HSE06 predicts that the (0001) surface of rhombohedral Au₂AgZn₄ [R-3m, #166] (slab thickness = 20.7 Å) has a calculated E_gap of 0.00 eV. WC predicts that MnTe4 [P4/mcc] (remark: not the ground state) has a calculated E_gap of 0.00 eV. PBEsol gives monoclinic Hf₂Co₄Ga₃ [C2/m, #12] a calculated E_gap of 0.00 eV. HSE12 predicts that the (100) surface of YTaAl [P4/nmm] (10.1 Å film) has a calculated E_gap of 0.00 eV. HSE06 gives the (100) surface of orthorhombic Ba₂SnBi₂ [Cmc2₁, #36] (slab thickness = 7.0 Å) a calculated E_gap of 0.33 eV. MS0 gives trigonal WSiGe [P3₂12, #153] a calculated E_gap of 0.00 eV. PBEsol gives tetragonal DyRh₂Si₂ [I4/mmm, #139] a calculated E_gap of 0.00 eV. HSE06 predicts that the (001) surface of monoclinic Tl₂ZrBr₆ [C2/m, #12] (slab thickness = 12.2 Å) has a calculated E_gap of 3.69 eV. HSEsol gives the (110) surface of CaZnP [C2/m] (7.4 Å film) a calculated E_gap of 0.25 eV. HSE06 predicts that the (11-20) surface of rhombohedral Eu₂PI [R-3m, #166] (slab thickness = 4.3 Å) has a calculated E_gap of 1.67 eV. HSE06 gives rhombohedral Mg₂HgZn₂Se₅ [R3m, #160] a calculated E_gap of 1.47 eV. mTASK predicts that triclinic Mo₂O₂I₇Cl [P1, #1] has a calculated E_gap of 0.00 eV. HSE06 predicts that the (110) surface of tetragonal BaCa₃Se₄ [P4/mmm, #123] (slab thickness = 9.2 Å) has a calculated E_gap of 2.99 eV. HSE06 predicts that the (100) surface of orthorhombic Cd₅S₃SeTe [Imm2, #44] (slab thickness = 8.5 Å) has a calculated E_gap of 1.84 eV. HSE06 predicts that tetragonal Ca₃PBr₂Cl [P4/mmm, #123] has a calculated E_gap of 2.61 eV. HISS+SOC gives the (110) surface of orthorhombic TlCuZrSe₃ [Cmcm, #63] (slab thickness = 11.0 Å) a calculated E_gap of 1.78 eV. PBEsol gives monoclinic MnAg₈Cu₂ [C2/m, #12] a calculated E_gap of 0.00 eV. HSE06 gives the (001) surface of monoclinic FePdSb₄ [P2₁/c, #14] (slab thickness = 9.6 Å) a calculated E_gap of 0.00 eV. rev-vdW-DF2+SOC predicts that tetragonal Pd₃NiCu₂ [P4/mmm, #123] has a calculated E_gap of 0.00 eV. HISS gives a thin film exposing the (100) face of MgHf₂Ni₂ (~7 Å thick, indexed on the ordered crystal's axes) a calculated E_gap of 0.00 eV. r2SCAN predicts that the (101) surface of tetragonal Ni₄CuAl₅ [P4/mmm, #123] (slab thickness = 8.5 Å) has a calculated E_gap of 0.00 eV. r2SCAN predicts that tetragonal AgIn₈ [I4/mmm, #139] has a calculated E_gap of 0.00 eV. TASK gives the (100) surface of monoclinic MgSbSe₂Br [C2/m, #12] (slab thickness = 13.0 Å) a calculated E_gap of 1.75 eV. HISS gives CaAu4Ag2 [I4/mmm] a calculated E_gap of 0.00 eV. r2SCAN gives the (110) surface of La2Ni3 [Cmce] (8.8 Å film) a calculated E_gap of 0.00 eV. r2SCAN gives the (100) surface of orthorhombic CdHgSSe [Pmn2₁, #31] (slab thickness = 10.6 Å) a calculated E_gap of 1.37 eV. optPBE-vdW gives orthorhombic distrontium silicate [Fddd, #70] a calculated E_gap of 4.11 eV. HSE06 gives corundum-type indium sesquioxide [R-3c, #167] a calculated E_gap of 2.76 eV. In the lab, In2O3 (R-3c) shows an optical gap of 3.7 eV (corundum (α)). r2SCAN predicts that the (100) surface of tetragonal Ba₄LaO₅ [I4, #79] (slab thickness = 12.8 Å) has a calculated E_gap of 0.00 eV. r2SCAN+D3(BJ)-ATM gives the (110) surface of ScNbRuRh [F-43m] (8.9 Å film) a calculated E_gap of 0.00 eV. HISS+SOC predicts that orthorhombic titanium(II) telluride [Pnma, #62] has a calculated E_gap of 0.00 eV. r2SCAN gives the (10-10) surface of ZrNbMn4 [P-3m1] (4.2 Å film) a calculated E_gap of 0.00 eV.